First-principles data

cubic ZrAuIn (F4̄3m) by derived from the RPA on a second structure type (on r2SCAN's orbitals) -> absolute RPA energy difference relative to the ZrBeSi-type structure 37 meV per atom